{"formula": "B₄InN₅", "sg": "Imm2", "xc": "GGA-PBEsol", "electron effective mass [m₀]": 0.49}
{"formula": "Cl₂H₁₀N₂O₄Si₃", "sg": "P1̄", "xc": "rVV10", "atomic volume [Å³ per atom]": 12.1}
{"formula": "CuIn₄SSb₄", "sg": "R3m", "xc": "r²SCAN", "N(E) within ~0.2 eV of EF [states/eV per atom]": 0.516}
{"formula": "Ag₂F₅OP", "sg": "Imm2", "xc": "AM05", "calculated band-gap energy [eV]": 2.05}